{"compound": "Heusler Cu2NiSn", "method": "BEEF-vdW", "total magnetic moment per atom [μ_B/atom]": 0.00}
{"compound": "tetragonal cobalt(II) tantalate (CoTa2O6)", "space_group": "P42/mnm, #136", "method": "RPBE", "remark": "in its own antiferromagnetic order", "total magnetic moment per atom [μ_B/atom]": 0.00}